{"compound": "Sc3Se", "space_group": "Cmcm", "method": "WC", "mean density of states in a window of roughly ±0.2 eV centred on E_F [states/eV per atom]": 1.074}
{"compound": "ZrFeRhGa", "space_group": "F-43m", "method": "LDA (VWN)", "mean density of states in a window of roughly ±0.2 eV centred on E_F [states/eV per atom]": 0.176, "avg. Fermi velocity v_F [10⁵ m/s]": 2.873}
{"compound": "Ta3Nb2", "space_group": "R-3m", "system": "in the unit cell of Ta3Mo2", "method": "LDA", "mean density of states in a window of roughly ±0.2 eV centred on E_F [states/eV per atom]": 1.228}
{"compound": "Mn5Ge", "space_group": "Cmmm", "method": "LDA", "mean density of states in a window of roughly ±0.2 eV centred on E_F [states/eV per atom]": 1.113, "spin polarization around the Fermi energy [%]": 11.60, "maximum site-projected spin moment [μB]": 2.441}
{"compound": "TaPt", "space_group": "Pmma", "method": "LDA", "mean density of states in a window of roughly ±0.2 eV centred on E_F [states/eV per atom]": 0.771, "avg. Fermi velocity v_F [10⁵ m/s]": 4.158, "G_VRH [GPa]": 125.9, "Hill Young's modulus E_H [GPa]": 328.6, "ν_H": 0.305, "aggregate compressional wave velocity V_P [km s⁻¹]": 4.736}
{"compound": "Hf2ZnN", "space_group": "R-3m", "system": "ε_biax = +2.4% in the (0001) plane, all other strains zero", "method": "r2SCAN+D3(BJ)-ATM", "mean density of states in a window of roughly ±0.2 eV centred on E_F [states/eV per atom]": 0.341, "total energy per atom referenced to zero strain [meV atom⁻¹]": 19.86, "mean in-plane stress (negative in compression) [GPa]": 8.292}
{"compound": "ZrNb3C2N2", "space_group": "Pmmm", "method": "PBEsol", "mean density of states in a window of roughly ±0.2 eV centred on E_F [states/eV per atom]": 0.377, "G_VRH [GPa]": 189.3, "Hill Young's modulus E_H [GPa]": 471.5, "ν_H": 0.246, "aggregate compressional wave velocity V_P [km s⁻¹]": 8.427, "speed of sound (shear waves, polycrystal) [km s⁻¹]": 4.893}
{"compound": "ScB3N4", "space_group": "P-4m2", "method": "optB86b-vdW", "mean density of states in a window of roughly ±0.2 eV centred on E_F [states/eV per atom]": 0.103}
{"compound": "Pd4InGaAl4", "space_group": "C2/m", "system": "uniaxially strained by -2% along [001]", "method": "SOGGA", "mean density of states in a window of roughly ±0.2 eV centred on E_F [states/eV per atom]": 0.251, "total energy per atom referenced to zero strain [meV atom⁻¹]": 3.300, "uniaxial stress (tension positive) [GPa]": -3.239}
{"compound": "AgIrCuAl3", "space_group": "P2/m", "method": "PBEsol", "mean density of states in a window of roughly ±0.2 eV centred on E_F [states/eV per atom]": 0.364, "G_VRH [GPa]": 57.69, "Hill Young's modulus E_H [GPa]": 149.6, "free-carrier plasma energy averaged over all directions [eV]": 6.027, "(ρλ)_avg over directions [10⁻¹⁶ Ω m²]": 11.87, "ν_H": 0.297}
{"compound": "MgCu2Cd", "space_group": "Fm-3m", "system": "in the unit cell of MgCu2In", "method": "PBEsol", "mean density of states in a window of roughly ±0.2 eV centred on E_F [states/eV per atom]": 0.272, "avg. Fermi velocity v_F [10⁵ m/s]": 12.48}
{"compound": "BaSr3SiGe3", "space_group": "Pmm2", "method": "r2SCAN", "mean density of states in a window of roughly ±0.2 eV centred on E_F [states/eV per atom]": 0.279}